Calculated properties

Compound	Space group	Functional	Remark	Result
Ti$_{2}$AgPtGa$_{2}$	P$\bar{6}$m2, No. 187	SevenNet-l3i5 (machine-learned potential)	-	elastic tensor component C$_{44}$ 22.70 GPa; Voigt-Reuss-Hill Poisson ratio ν$_{VRH}$ 0.423; polycrystalline longitudinal elastic wave velocity v$_{l}$ 4.156 km/s; v$_{t}$ (polycrystal) 1.515 km/s; elastic-constant Debye temperature T$_{D}$ 203.4 K
RbMgSb	P4/nmm, No. 129	PET-OMat-S+D3(BJ) (machine-learned potential)	-	elastic tensor component C$_{44}$ 8.87 GPa; Voigt-Reuss-Hill Poisson ratio ν$_{VRH}$ 0.258; polycrystalline longitudinal elastic wave velocity v$_{l}$ 3.265 km/s; v$_{t}$ (polycrystal) 1.863 km/s; elastic-constant Debye temperature T$_{D}$ 192.5 K
Mo$_{3}$Co$_{3}$Al$_{2}$	R32, No. 155	EAM (force field)	-	elastic tensor component C$_{44}$ 58.88 GPa; Voigt-Reuss-Hill Poisson ratio ν$_{VRH}$ 0.339; polycrystalline longitudinal elastic wave velocity v$_{l}$ 5.326 km/s; v$_{t}$ (polycrystal) 2.627 km/s; elastic-constant Debye temperature T$_{D}$ 357.6 K
Cd$_{3}$HgZn$_{2}$Se$_{6}$	P3m1, No. 156	Stillinger-Weber (force field)	-	elastic tensor component C$_{44}$ 21.97 GPa; Voigt-Reuss-Hill Poisson ratio ν$_{VRH}$ 0.296; polycrystalline longitudinal elastic wave velocity v$_{l}$ 3.923 km/s; v$_{t}$ (polycrystal) 2.112 km/s; elastic-constant Debye temperature T$_{D}$ 237.1 K
Sc2TeSeH2	P-6m2	PET-OMat-S (machine-learned potential)	-	elastic tensor component C$_{44}$ 57.75 GPa; Voigt-Reuss-Hill Poisson ratio ν$_{VRH}$ 0.200; polycrystalline longitudinal elastic wave velocity v$_{l}$ 5.344 km/s; v$_{t}$ (polycrystal) 3.274 km/s; elastic-constant Debye temperature T$_{D}$ 432.7 K
Sr$_{2}$HfSe$_{4}$	I4/mmm, No. 139	SevenNet-l3i5 (machine-learned potential)	-	elastic tensor component C$_{44}$ 5.97 GPa; Voigt-Reuss-Hill Poisson ratio ν$_{VRH}$ 0.374; polycrystalline longitudinal elastic wave velocity v$_{l}$ 3.639 km/s; v$_{t}$ (polycrystal) 1.634 km/s; elastic-constant Debye temperature T$_{D}$ 176.8 K
Cd$_{4}$HgSe$_{5}$	I$\bar{4}$m2, No. 119	PET-OMat-S (machine-learned potential)	-	elastic tensor component C$_{44}$ 21.48 GPa; Voigt-Reuss-Hill Poisson ratio ν$_{VRH}$ 0.347; polycrystalline longitudinal elastic wave velocity v$_{l}$ 3.315 km/s; v$_{t}$ (polycrystal) 1.603 km/s; elastic-constant Debye temperature T$_{D}$ 172.5 K
Ca$_{2}$CuO$_{2}$I	R$\bar{3}$m, No. 166	PET-OMAD-S+D3(BJ) (machine-learned potential)	-	elastic tensor component C$_{44}$ 21.71 GPa; Voigt-Reuss-Hill Poisson ratio ν$_{VRH}$ 0.299; polycrystalline longitudinal elastic wave velocity v$_{l}$ 4.718 km/s; v$_{t}$ (polycrystal) 2.526 km/s; elastic-constant Debye temperature T$_{D}$ 313.2 K
TlGa$_{4}$AlP$_{6}$	P3m1, No. 156	PET-OMat-S (machine-learned potential)	-	elastic tensor component C$_{44}$ 37.99 GPa; Voigt-Reuss-Hill Poisson ratio ν$_{VRH}$ 0.249; polycrystalline longitudinal elastic wave velocity v$_{l}$ 5.383 km/s; v$_{t}$ (polycrystal) 3.112 km/s; elastic-constant Debye temperature T$_{D}$ 367.2 K
In$_{6}$GaAs$_{7}$	R3m, No. 160	PET-MAD-S 1.6 (machine-learned potential)	-	elastic tensor component C$_{44}$ 22.28 GPa; Voigt-Reuss-Hill Poisson ratio ν$_{VRH}$ 0.303; Vickers hardness predicted by an empirical model 3.862 GPa; polycrystalline longitudinal elastic wave velocity v$_{l}$ 4.050 km/s; v$_{t}$ (polycrystal) 2.155 km/s; elastic-constant Debye temperature T$_{D}$ 237.1 K
Cu$_{2}$InAlTe$_{4}$	I$\bar{4}$2m, No. 121	PET-OMAD-S+D3(BJ) (machine-learned potential)	-	elastic tensor component C$_{44}$ 28.35 GPa; Voigt-Reuss-Hill Poisson ratio ν$_{VRH}$ 0.345; polycrystalline longitudinal elastic wave velocity v$_{l}$ 3.782 km/s; v$_{t}$ (polycrystal) 1.837 km/s; elastic-constant Debye temperature T$_{D}$ 204.2 K
Li$_{2}$HgSiTe$_{4}$	I$\bar{4}$2m, No. 121	PET-OMat-S (machine-learned potential)	-	elastic tensor component C$_{44}$ 12.15 GPa; Voigt-Reuss-Hill Poisson ratio ν$_{VRH}$ 0.293; polycrystalline longitudinal elastic wave velocity v$_{l}$ 2.879 km/s; v$_{t}$ (polycrystal) 1.558 km/s; elastic-constant Debye temperature T$_{D}$ 164.3 K
MgLaNO	P4/mmm, No. 123	vdW-DF3-opt1	-	elastic tensor component C$_{44}$ 82.96 GPa; Voigt-Reuss-Hill Poisson ratio ν$_{VRH}$ 0.259; polycrystalline longitudinal elastic wave velocity v$_{l}$ 6.498 km/s; v$_{t}$ (polycrystal) 3.708 km/s; elastic-constant Debye temperature T$_{D}$ 495.1 K
CdGa$_{2}$O$_{4}$	P$\bar{4}$2m, No. 111	GFN1-xTB (tight binding)	-	elastic tensor component C$_{44}$ 10.86 GPa; Voigt-Reuss-Hill Poisson ratio ν$_{VRH}$ 0.297
AgZnIn	F$\bar{4}$3m, No. 216	DFT-PBEsol	-	elastic tensor component C$_{44}$ 12.41 GPa; ħω_p (directional average) 8.464 eV; ρ$_{0λ}$ averaged over transport directions 8.930 10⁻¹⁶ Ω m²; Voigt-Reuss-Hill Poisson ratio ν$_{VRH}$ 0.436; polycrystalline longitudinal elastic wave velocity v$_{l}$ 3.247 km/s; v$_{t}$ (polycrystal) 1.091 km/s
Ca$_{2}$GdO$_{3}$	P$\bar{3}$m1, No. 164	MACE-MPA-0 (machine-learned potential)	not the ground state	elastic tensor component C$_{44}$ 57.67 GPa; Voigt-Reuss-Hill Poisson ratio ν$_{VRH}$ 0.243; polycrystalline longitudinal elastic wave velocity v$_{l}$ 5.951 km/s; v$_{t}$ (polycrystal) 3.467 km/s; elastic-constant Debye temperature T$_{D}$ 466.0 K